First-principles data

compound; space group; system; functional; remark; result
amorphous indium gallium zinc oxide with an atomic ratio of In:Ga:Zn = 2:2:1; -; "H atom (of a hydroxyl; nearest O at 0.996 and 1.67 Å; its O has Ga at 1.86 Å (which has 4 O), Ga at 1.92 Å (6 O)) at interstitial H (charge +1; as a hydroxyl; nearest metals Ga at 2.3 Å, Ga at 2.4 Å, Ga at 2.6 Å, Zn at 2.7 Å and In at 2.7 Å)"; r2SCAN; "such values missed their lab check, which had only other elements; a learned potential made the glass"; "quadrupole coupling C_Q of ²H 0.197 MHz; field-gradient asymmetry η 0.10"
hydrogen adatom on CH-precovered ruthenium (0001) (9.8 × 10¹⁴ CH per cm²); -; 1.02 nm² of surface per periodic cell; r²SCAN+rVV10//rev-vdW-DF2; the same calculation in rev-vdW-DF2 missed its lab check on clean surfaces; "formation energy (against H2(g)) -0.59 eV; change in adsorption energy from the clean surface (positive if weaker) 0.14 eV"
ZrO₂:Ga (6.25 cat%) in the monoclinic P21/c phase with compensating V_O on 1.56% of sites; -; epitaxially strained to the (001) plane of the polar phase at -1% biaxial strain, in its own lowest-energy orientation, single Zr₃₀Ga₂O₆₃ SQS; LDA; not checked against measurements; "mean static permittivity (at fixed strain) 19.1; static permittivity normal to the film (at fixed strain, with its long axis along the film's normal and its twofold axis in the film's plane) 16.4; mean optical permittivity 5.25; lowest principal static permittivity (at fixed strain) 16.0; middle principal static permittivity (at fixed strain) 20.2; highest principal static permittivity (at fixed strain) 21.1"
dissociative electron attachment to gas-phase VOBr yielding O⁻ and VBr; -; -; B2GP-PLYP-D3(BJ)//ωB97X-D3(BJ); not checked against measurements; thermochemical threshold energy at 0 K 5.32 eV
magnesium oxide (MgO); Fm3̄m, cubic; H–H complex (Hᵢ–Hᵢ), charge -1, spin 1/2, about D2h symmetry, nucleus: Mg with 6 O at 2.05 to 2.12 Å, 3.88 Å from the atom with the most spin, mean of 4 alike; DD-PBE0 on HSE06 geometries; "this charge is never the stable one; the isotropic part lacks core polarization"; "isotropic ²⁵Mg hyperfine coupling a -0.44 MHz; axial ²⁵Mg hyperfine coupling b (A∥ = a + 2b) -0.09 MHz"
clean (1̄11) surface of monoclinic HfO₂; -; ordered monolayer of the phosphonic acid C18H39O3P (R-PO(OH)2 → RPO3H* + H*, R = octadecyl, H* on a surface anion), 4.58 molecules/nm², 2 per cell; rev-vdW-DF2; "this kind of calculation missed its lab check; such changes were mostly too negative; a proton has passed between the heads, so the equation gives their average form"; change in work function on coating (the step in the vacuum level, with no band bending) -1.30 eV
Lu2Ni12As7; P-6; r2SCAN structure; r²SCAN + spin-orbit coupling; -; "ballistic conductance per area (across the (0001) plane) 0.408 ×10¹⁵ S/m²; ballistic conductance per area (across the (10-10) plane) 0.177 ×10¹⁵ S/m²; ballistic conductance per area (across the (11-20) plane) 0.178 ×10¹⁵ S/m²; ballistic conductance per area (across the (10-11) plane) 0.382 ×10¹⁵ S/m²"
interstitial O in amorphous In-Ga-Zn oxide (In:Ga:Zn = 1:3:2); -; at a site where it rests at charge 0 as a peroxide ion, with O bonded to Ga at 1.96 Å, Zn at 2.13 Å, and O bonded to Ga at 1.94 Å, Ga at 2.19 Å; HISS; "a learned potential made the glass; not checked against measurements, and a related check on crystals missed; a single hole may be bound too weakly; one site in one model"; "transition level below conduction band (0/-1) 0.74 eV; transition level below conduction band (-1/-2) 2.23 eV; transition level above valence band (0/-1) 2.95 eV; transition level above valence band (-1/-2) 1.45 eV"
SiClOCH₃* on Si-terminated NbSi₂(101̄2); -; -; rev-vdW-DF2; -; "net Bader charge on the adsorbate -0.23 e; work function change on adsorption (one adsorbate per 1.53 nm²) -0.30 eV; highest harmonic wavenumber of the adsorbate 3045 cm-1"
an adlayer of OH on Al-terminated θ-CuAl2(001); -; 1.46 nm² cell; rev-vdW-DF2; lies above a mixture of thinner and denser layers in rev-vdW-DF2; "work function (2.7 per nm²) 3.55 eV; mean Bader charge per adsorbate (2.7 per nm²) -0.94 e"
gaseous AlFI2; -; name: fluorodiiodoaluminium; binary-encounter-Bethe (BEB) theory on Hartree-Fock orbitals with an ωB97M-V threshold; not checked against measurements; "total electron-impact ionization cross section at 12 eV 0.881 Å²; total electron-impact ionization cross section at 15 eV 3.26 Å²; total electron-impact ionization cross section at 20 eV 6.59 Å²; total electron-impact ionization cross section at 30 eV 10.5 Å²; total electron-impact ionization cross section at 50 eV 12.9 Å²; total electron-impact ionization cross section at 70 eV 12.9 Å²"
polar orthorhombic (Pca21) ZrO2 with Y on 6.25% of the cation sites and compensating vacancies on 1.56% of the O sites; -; (001) film at +1% biaxial strain, one quasi-random Zr30Y2O63 cell, uniform polarization reversal through the tetragonal structure; HSE06 on r²SCAN+rVV10 geometries; the tetragonal structure is no minimum here, so the path may pass by others; theoretical band gap (at the transition state) 5.17 eV
step c-[CH(SiH)CHCHCHCH](ad) → c-[CH(Si)CHCHCHCH](ad) + H(ad) on the Si-terminated (112) facet of tetragonal-phase MoSi₂; -; -; optB88-vdW//rev-vdW-DF2; "not checked against measurements; the surface itself rearranges"; reaction energy (each species adsorbed separately) -0.04 eV
low-density amorphous structure of InGaZnO₄ at 4.75 grams per cubic centimetre; -; "O atom (bonded to 1 In and 2 Ga; 2.65 Å from the defect) at an O vacancy (charge 0; the missing O was bonded to 3 In; nearest metals In at 1.9 Å, In at 2.1 Å, In at 2.4 Å, Ga at 3.3 Å and Ga at 3.6 Å)"; HSE06 on r²SCAN geometries; "such values missed their lab check; a learned potential made the glass"; quadrupole coupling C_Q of ¹⁷O 5.49 MHz
AlN(10-10), with one NH2 on each top Al and one H on each top N; -; reaction N-H* + SiH(NMe2)3 → N-SiH(NMe2)2* + HNMe2 (first ligand exchange), 0.93 nm² cell; rev-vdW-DF2//r²SCAN+rVV10; not checked against measurements; "adsorption energy before reaction (negative if bound) -0.59 eV; reaction energy (from the separated reactants to the separated products, at the best site found) -0.37 eV"
non-crystalline SiCN hydrogenated to 39 at.% H (cell formula Si₃₆N₂₂C₂₈H₅₄); -; reaction Si-C + H2 → Si-H + H-C of one molecule with one Si-C bond, at one 1.92 Å bond picked as typical, with the attacked Si bonded to 2 N and 2 C, and the leaving C to 4 Si at angles of 98°, 106° and 108° to the bond, with the molecule beside it, before it reacts; r²SCAN+rVV10; the glass is a bond-switching model; "distance from the attacked Si to the leaving C 1.92 Å; distance from the attacked Si to the molecule's attacking H 5.80 Å; distance from the molecule's attacking H to the transferred H 0.75 Å; distance from the leaving C to the transferred H 6.71 Å"
NiI(a) → Ni(a) + I(a) dissociation step on the Ni(111) facet; -; -; harmonic transition-state theory on r²SCAN+rVV10//rev-vdW-DF2; the same calculation in rev-vdW-DF2 missed its lab check on barriers; "log10 of the forward rate constant in s⁻¹ (200 °C) 11.0; log10 of the forward rate constant in s⁻¹ (300 °C) 11.2; log10 of the forward rate constant in s⁻¹ (400 °C) 11.4; log10 of the backward rate constant in s⁻¹ (300 °C, per site at unit coverages) 11.5"
a free-standing (112) film of 8 cation layers cut from tetragonal (P42/nmc) Hf0.5Zr0.5O2; -; indexed on a 3.6 × 3.6 × 5.2 Å cell, Hf and Zr in alternate planes, with 3 HCl taken up on each face per 37 Å² cell; r²SCAN+rVV10; "not checked against measurements; it may have no barrier to the lower form; only metastable"; "change from the bulk in the spacing between cation layers 1 and 2 (counted from the surface, mean of both faces) -1.2 %; change from the bulk in the spacing between cation layers 2 and 3 (counted from the surface, mean of both faces) -1.7 %; change from the bulk in the spacing between cation layers 3 and 4 (counted from the surface, mean of both faces) 2.1 %; change from the bulk in the spacing between cation layers 4 and 5 (counted from the surface, mean of both faces) -2.5 %"
the gas-phase ion-pair formation e⁻ + nPrCHO → CH3CH2CH2CO⁺ + H⁻ + e⁻; -; parent molecule: butanal; CCSD(T)//ωB97X-D3(BJ); not checked against measurements; thermochemical threshold energy at 0 K 9.67 eV
hydrogen interstitial close to the amorphous SiO₂/amorphous InGaZnO₄ interface; -; 0.6 Å inside a-SiO₂ from interface 2, coordinated by 1 O (q = +1) or by 1 In and 1 Zn (q = -1); HSE06; "one site in one model; one charge is only metastable; includes a wider rearrangement of the stack; its depth differs with its charge; this method missed its lab check"; "transition level above valence band of amorphous InGaZnO4 (+1/-1) 3.58 eV; transition level below conduction band of amorphous InGaZnO4 (+1/-1) -0.95 eV; transition level above valence band of amorphous SiO2 (+1/-1) 4.70 eV; transition level below conduction band of amorphous SiO2 (+1/-1) 2.77 eV"
Al(Me-amd)Cl₂* → AlCl₂* + Me-amd* on Al/Sc-terminated Al₃Sc(111); -; Me-amd: N,N'-dimethylacetamidinate; harmonic transition-state theory on rev-vdW-DF2; this method missed its lab check on barriers; "log10 of the backward rate constant in s⁻¹ (300 °C, per site at unit coverages) 8.9; log10 of the reaction probability per collision from the gas (300 °C) 0.0"
gas-phase reaction V(nPr)Cl3 → VCl3 + nPr; -; -; ωB97M-V//PBE0-D3(BJ); unsure, as CCSD(T) disagrees; "bond dissociation enthalpy at 298 K 160.2 kJ/mol; Gibbs energy of reaction at 298 K and 1 bar 103 kJ/mol; Gibbs energy of reaction at 500 K and 1 bar 65 kJ/mol; Gibbs energy of reaction at 700 K and 1 bar 27 kJ/mol"
zinc-blende gallium arsenide; F4̄3m, cubic; N interstitial defect (Nᵢ), q = -1; r2SCAN; "such values missed their lab check; one k-point can split like atoms by about 0.3 eV"; "initial-state As 3d binding-energy shift from the perfect crystal (one atom 1.8 Å from the defect's centre) -0.83 eV; initial-state As 3d binding-energy shift from the perfect crystal (mean over 3 atoms 3.4 Å from the defect's centre) -0.32 eV; initial-state As 3d binding-energy shift from the perfect crystal (one atom 3.5 Å from the defect's centre) -0.31 eV; initial-state As 3d binding-energy shift from the perfect crystal (one atom 3.9 Å from the defect's centre) -0.12 eV; initial-state As 3d binding-energy shift from the perfect crystal (one atom 4.0 Å from the defect's centre) -0.32 eV; initial-state As 3d binding-energy shift from the perfect crystal (mean over 2 atoms 4.1 Å from the defect's centre) -0.15 eV"
gaseous Hf(NMe2)(OEt); -; name: (dimethylamido)(ethoxo)hafnium; B2GP-PLYP-D3(BJ)//ωB97X-D3(BJ); "not checked against measurements; more diffuse functions might bind the anion more"; "adiabatic electron affinity 0.01 eV; anion vertical detachment energy 0.16 eV"